PBEsol+U run on MgVO3 (magnesium vanadium oxide) [Cmcm], [001] axis strained uniaxially by -3% finished: net magnetization = 0.20 μB per atom
r²SCAN run on Sr2CuInO3S [P4/nmm], biaxial ε∥ = +0.8%, (001) plane finished: strain energy = 1.195 meV per atom, mean biaxial stress (tension positive) = 1.462 GPa
PET-OMat-S (machine-learned potential) run on K3NbSeTe3 [R3m] finished: heat of formation = -0.88 eV per atom
r²SCAN run on Ag2HgGeS2Te2 [C2], -4.5% uniaxial strain along [010], other dimensions held finished: average nearest-neighbor distance = 2.438 angstrom, shortest bond length from Te to its first coordination sphere = 2.596 angstrom, distance from Te to its farthest first-shell neighbor = 2.846 angstrom
HSE06 run on SrAu2Si2 (strontium gold silicide) [I4/mmm], fixed LaAu2Si2 cell finished: frequency of the lowest Γ-point optical mode (negative values denote imaginary frequencies) = 51.18 cm^-1
r²SCAN run on orthorhombic bismuth metasilicate [Cmc21], [100] axis strained uniaxially by -3% finished: total (electronic + ionic) dielectric constant = 35.6 [expt.: unstrained Bi2SiO5 (orthorhombic, Cmc21): static permittivity 30]
MACE-MPA-0 (machine-learned potential) run on CdGaAlSe3Te [P1] finished: frequency of the lowest Γ-point optical mode (negative values denote imaginary frequencies) = 57.06 cm^-1
rVV10 run on Li2PbGeTeS2Se [Cm] (remark: doubtful) finished: average electron effective mass = 0.35 mₑ
PBEsol run on La2TiNbGe2 [P-4m2], +2% biaxial strain in the (001) plane (remark: without LO-TO splitting) finished: highest phonon wavenumber at q = 0 (without LO–TO splitting) = 243 cm^-1
PBEsol run on TiCo2In intermetallic [Fm-3m] finished: frequency of the lowest Γ-point optical mode (negative values denote imaginary frequencies) = 200.9 cm^-1
rVV10 run on ZnSiSe3 [R-3] finished: average electron effective mass = 0.06 mₑ
r²SCAN+rVV10 run on Tl2CuAgS2 (thallium copper silver sulfide) [P-4m2] (remark: doubtful: the cell and its end members may not have kept one structure) finished: ΔH_mix relative to TlCuS (P4/nmm) and TlAgS (P4/nmm) = 50.81 meV per atom